DFT results

We ran r2SCAN+rVV10 with HSE06 band edges on a C_P center in Ba3In2P4 in C2/c, No. 15 (8f site at (0.16, 0.09, 0.57)) and found that its no. of unpaired e⁻ (charge +2) is 1, its no. of unpaired e⁻ (charge +1) is 0.00, its no. of unpaired e⁻ (charge 0) is 1 and its no. of unpaired e⁻ (charge -1) is 0.00.
We ran r2SCAN with HSE06 band edges on a Ti_Ta center in weberite-type Y3TaO7 in C222_1, No. 20 (remark: further charges may be stable) and found that its no. of unpaired e⁻ (charge +1) is 0.00, its no. of unpaired e⁻ (charge 0) is 1, its no. of unpaired e⁻ (charge -1) is 0.00 and its no. of unpaired e⁻ (charge -2) is 1.
When a N_O center in Zr(PO4)F in C2/c, No. 15 (8f site at (0.16, 0.01, 0.41)) is calculated with r2SCAN with HSE06 band edges, the no. of unpaired e⁻ (charge +1) is 2, the no. of unpaired e⁻ (charge 0) is 1 and the no. of unpaired e⁻ (charge -1) is 0.00.
When a V_Zr center in scheelite-type ZrGeO4 is calculated with r2SCAN with HSE06 band edges (remark: further charges may be stable), the no. of unpaired e⁻ (charge +3) is 1, the no. of unpaired e⁻ (charge +1) is 1, the no. of unpaired e⁻ (charge 0) is 0.00 and the no. of unpaired e⁻ (charge -4) is 0.00.
When Mg on Al's site in Mg2Al2S5 in P-3m1 is calculated with r2SCAN+rVV10 with HSE06 band edges (remark: further charges may be stable), the no. of unpaired e⁻ (charge 0) is 1 and the no. of unpaired e⁻ (charge -1) is 0.00.
When an Al_Ti center in TiSn7O16 in Immm, No. 71 is calculated with r2SCAN with HSE06 band edges (remark: further charges may be stable), the no. of unpaired e⁻ (charge 0) is 1 and the no. of unpaired e⁻ (charge -1) is 0.00.
We ran r2SCAN+rVV10 with HSE06 band edges on an Al_Ti center in Ba2TiS4 in P2_1/m, No. 11 and found that its no. of unpaired e⁻ (charge +1) is 0.00, its no. of unpaired e⁻ (charge 0) is 1 and its no. of unpaired e⁻ (charge -1) is 0.00.
We ran r2SCAN+rVV10 with HSE06 band edges on Ga on Ag's site in Ag2Ga2Te3Se in C2 (remark: further charges may be stable) and found that its no. of unpaired e⁻ (charge +2) is 0.00, its no. of unpaired e⁻ (charge +1) is 1 and its no. of unpaired e⁻ (charge 0) is 0.00.
We ran r2SCAN with HSE06 band edges on an Al_Zr center in Ba3Zr2O7 in I4/mmm, No. 139 (remark: further charges may be stable) and found that its no. of unpaired e⁻ (charge 0) is 1 and its no. of unpaired e⁻ (charge -1) is 0.00.
When a V_Hg center in Mg2HgCdS4 in I-42m, No. 121 is calculated with r2SCAN with HSE06 band edges (remark: further charges may be stable), the no. of unpaired e⁻ (charge +4) is 0.00, the no. of unpaired e⁻ (charge +2) is 0.00, the no. of unpaired e⁻ (charge -1) is 1 and the no. of unpaired e⁻ (charge -2) is 0.00.
We ran r2SCAN+rVV10 with HSE06 band edges on a Ti_Al center in Al2SiTe in I-42d, No. 122 and found that its no. of unpaired e⁻ (charge +1) is 0.00, its no. of unpaired e⁻ (charge 0) is 1 and its no. of unpaired e⁻ (charge -1) is 2.
We ran r2SCAN with HSE06 band edges on a Cl_O center in zircon-type CaCrO4 and found that its no. of unpaired e⁻ (charge +1) is 0.00 and its no. of unpaired e⁻ (charge 0) is 1.